Calculations on Ta₂VN₃ in P-6 (-0.75% biaxial strain in the (0001) plane) with PBE yield a mean atomic volume of 10.7 Å³ per atom.
Calculations on B3 aluminum phosphide with PBEsol yield a mean atomic volume of 20.5 Å³ per atom.
With PBE, we obtain for Sc2AlGaO6 in Cm (+2.4% biaxial strain in the (010) plane) (remark: doubtful) a reciprocal of the direction-averaged inverse hole effective mass of 3.053 m₀.
With rev-vdW-DF2, we obtain for GeBiSb₃Te₇ in P3m1 a mean atomic volume of 32.0 Å³ per atom.
Calculations on InAl₃Sb₄ in R3m with LDA yield a mean atomic volume of 29.7 Å³ per atom.
Experimentally, Ag (Fm-3m) has a shear modulus of 30.3 GPa (293 K, isotropic aggregate), a Young's modulus of 82.7 GPa (fcc), a C11 of 124 GPa (single crystal, 300 K) and a C12 of 91.5 GPa (single crystal, 293 K, ultrasonic). Calculations on Ag in Fm-3m with PBE yield a D(E_F) of 0.278 states/eV per atom, a mean carrier speed at the Fermi energy of 13.92 10⁵ m/s, a polycrystalline shear modulus in the Voigt-Reuss-Hill approximation of 27.09 GPa, an E_Hill of 73.96 GPa, an elastic stiffness constant C11 of 110.8 GPa and an elastic stiffness constant C12 of 81.67 GPa.
Calculations on EuSiN2 in P3m1 with PET-OMat-S (machine-learned potential) (remark: without LO-TO splitting) yield a highest-frequency Γ mode without LO–TO splitting of 979 cm⁻¹.
With LDA, we obtain for CaIn₂ in P6₃/mmc (-2.4% biaxial strain in the (0001) plane) an average DOS within approximately ±0.2 eV of the Fermi level of 0.162 states/eV per atom, an E(ε) − E(0) of 13.38 meV/atom and a mean biaxial stress (tension positive) of -3.764 GPa.